We ran DD-PBE0 on HSE06 geometries on mercury at the magnesium position in rocksalt MgO (charge +1, spin 1/2, about D4h symmetry) and found that its spin population summed over all Hg atoms is 0.24 electrons, its spin population summed over all Mg atoms is -0.01 electrons and its spin population summed over all O atoms is 0.77 electrons.
We ran r2SCAN with HSE06 band edges on bromine at the arsenic position in Al3 As4 In1 (P-43m, cubic) (ordered alloy, under the most favorable growth conditions for the defect, Δμ_Br = -1.62 eV and Δμ_As = -0.78 eV relative to the elemental phases) (remark: not checked against measurements) and found that its defect formation energy ΔH_D,q (q = +2, E_F = E_V) is 0.04 eV, its defect formation energy ΔH_D,q (q = 0, E_F = E_V) is 3.02 eV, its defect formation energy ΔH_D,q (q = -1, E_F = E_V) is 5.25 eV, its defect formation energy ΔH_D,q (q = -2, E_F = E_V) is 7.67 eV and its defect formation energy at mid-gap is 2.19 eV.
We ran RPBE ΔSCF on r2SCAN+rVV10 geometries on an O atom (bonded to C and Hf, and to Mo of the surface; one of 3 alike) of intact adsorbed Hf(OEt)4 on uncovered (110) face of molybdenum (at a coverage of 0.65/nm²) (remark: its lab check passed, but had no case like this) and found that its BE(O 1s) relative to the Fermi edge with single-line experimental calibration is 531.44 eV.
When a Ti atom (bonded to 5 N at 1.93 to 2.16 Å and 1 F at 2.45 Å; bonded to the added F; 2.2 Å into the electrode from the electrode's outer plane) at interstitial F (2.4 Å into the electrode from the electrode's outer plane) in a stack of TiN(001)/monoclinic ZrO2(010)/TiN(001) capacitor with excess oxygen (5.5 atoms/nm²) is calculated with LAK ΔSCF on r2SCAN geometries (remark: atoms' shifts narrowly missed their lab check; one small model of the interface; includes a wider rearrangement of the stack; atoms move off their sites), the Ti 2p3/2 CEBE (zero at E_F, scale calibrated to one measured line) is 454.97 eV and the Ti 2p BE shift vs. the mean BE inside the defect-free electrode is 0.06 eV.
We ran r2SCAN+rVV10//rev-vdW-DF2 on the reaction Zr(CH3O)(MeCp)2(CH3)* → Zr(CH3O)(MeCp)(CH3)* + (MeCp)* on Si-terminated ZrSi2(021) (axes c < a < b) (remark: this method puts whole depositions too far uphill) and found that its reaction energy at infinite separation of the adsorbed species is -0.64 eV.
When an O vacancy near the interface of HfO2/SiO2 on Si(001) (model 2) (3.1 Å into the amorphous HfO2 from interface 3, the second interface of SiO2 with HfO2, at a site bonded to 3 Hf, Fermi level at the VBM of Si, against O2 molecules) is calculated with HSE06 (remark: one site in one model; not checked against measurements), the defect formation energy in charge state 0 is 5.89 eV.
We ran transition-state theory on r2SCAN+rVV10 on the reaction O-H* + Ti(C5Me5)(OMe)3 → O-Ti(C5Me5)(OMe)2* + MeOH (first ligand exchange) on α-cristobalite SiO2(101) with 4.9 single silanols per nm² (1.63 nm² cell) (remark: this method missed its lab check on barriers) and found that its log10(k/s⁻¹) from the adsorbed state at 100 °C is 9.9, its log10(k/s⁻¹) from the adsorbed state at 200 °C is 10.5, its log10(k/s⁻¹) from the adsorbed state at 300 °C is 10.9 and its log10(k/s⁻¹) from the adsorbed state at 400 °C is 11.2.
When the reaction Ir(MeCp)(chd)* → Ir(cyclo[C(CH2)CHCHCHCH])(chd)* + H* on Ir(211) precovered with 7.7 NH per nm² (1.82 nm² cell, chd: 1,3-cyclohexadiene) is calculated with rev-vdW-DF2 (remark: this method missed its lab check on clean surfaces' barriers; an adsorbate's ring lies on the surface, and has nearly left its metal), the activation energy (E_a) relative to the adsorbed reactant state is 0.98 eV.